Computed values

Crystal  Space group  Method  Longitudinal speed of sound in a polycrystal [km/s]  Transverse speed of sound in a polycrystal [km/s]  Elastic Debye temperature [K]
monoclinic In<sub>3</sub>Ga<sub>3</sub>P<sub>2</sub>As<sub>4</sub>  Pm  PET-OMat-S (machine-learned potential)  4.491  2.549  286.4
Ca6CuPd2Au3  Cmmm  HSE06 hybrid DFT  3.455  1.856  215.5
cubic ordered ZrAuAl<sub>0.75</sub>Ga<sub>0.25</sub>  P-43m  DFT (PBEsol)  4.790  2.517  307.1
CoPd2Ni5  Immm  DFT (PBEsol)  5.467  2.536  374.6